## ZrAuIn (space group P63/mmc, No. 194), neutral Zr-on-Au antisite, 36-atom cell, chemical potentials of the pure elements
r2SCAN+SOC results
formation energy: 1.8 eV

## Rb2TaSCl5 (space group I4mm, No. 107), neutral vacancy on the Cl sublattice (5-fold site), 36-atom cell, chemical potentials of the pure elements
HSE06 results
remark: doubtful: it includes the strain energy of another functional's geometry
formation energy: 2.5 eV

## In3Ga3As4Sb2 (space group Pm, No. 6), neutral vacancy on the As sublattice (site 3 of 4), 24-atom cell, chemical potentials of the pure elements
BEEF-vdW results
formation energy: 1.7 eV

## ordered Ge1.5Si5.5C (space group P1, No. 1), neutral vacancy on the Si sublattice (site 9 of 11), 32-atom cell, chemical potentials of the pure elements
r2SCAN results
formation energy: 1.8 eV

## Rh2AgGa2 (space group P4/mbm, No. 127), neutral vacancy on the Ag sublattice, 30-atom cell, chemical potentials of the pure elements
r2SCAN results
formation energy: 0.3 eV

## CuGa4AlTe8 (space group P-42m, No. 111), neutral Cu-on-Ga antisite, 28-atom cell, chemical potentials of the pure elements
vdW-DF3-opt2 results
remark: doubtful: it includes the strain energy of another functional's geometry
formation energy: 1.0 eV

## WPd12Sn3 (space group P4/mmm, No. 123), neutral W-on-Sn antisite (site 2 of 2), 32-atom cell, chemical potentials of the pure elements
PBEsol results
formation energy: 2.9 eV

## Sc5GaN6 (space group C2/m, No. 12), neutral vacancy on the Sc sublattice (site 1 of 3), 36-atom cell, chemical potentials of the pure elements
mBEEF results
remark: doubtful: it includes the strain energy of another functional's geometry
formation energy: 9.8 eV

## Mg4IrPtSi2 (space group P-6m2, No. 187), neutral vacancy on the Si sublattice (next to 3 Pt), 32-atom cell, chemical potentials of the pure elements
PBEsol results
remark: doubtful
formation energy: 1.8 eV

## Ca2AuGa (space group P4/mmm, No. 123), neutral vacancy on the Ca sublattice, 32-atom cell, chemical potentials of the pure elements
PBEsol results
formation energy: 1.3 eV

## ordered GaTe0.5S0.5 (space group Cm, No. 8), neutral vacancy on the Ga sublattice (site 1 of 6), 36-atom cell, chemical potentials of the pure elements
MS2 results
remark: doubtful: it includes the strain energy of another functional's geometry
formation energy: 2.6 eV

## TiPtNi3Al5 (space group P1), neutral Ni vacancy (next to 8 Al and 4 Ni), 30-atom cell, from the pure elements
r2SCAN+rVV10 results
remark: doubtful: it includes the strain energy of another functional's geometry
formation energy: 1.3 eV

## Mg6In2N (space group P4/mmm, No. 123), neutral interstitial Ne, 36-atom cell, chemical potentials of the pure elements
SCAN+rVV10 results
remark: doubtful: it includes the strain energy of another functional's geometry
formation energy: 2.6 eV

## Y2Pd3CuGa4 (space group P-4m2), neutral Pd vacancy (5-fold site), 30-atom cell, from the pure elements
AM05 results
remark: doubtful: it includes the strain energy of another functional's geometry
formation energy: 1.7 eV

## Hf2TiTe6, neutral Ti-on-Te antisite (next to 3 Hf) in a sheet, 27-atom cell, chemical potentials of the pure elements
PET-MAD-S 1.6 (machine-learned potential) results
formation energy: 3.8 eV

## Cd2HgZn3Se6 (space group P3m1, No. 156), neutral interstitial Zn, 36-atom cell, chemical potentials of the pure elements
PBEsol results
formation energy: 1.8 eV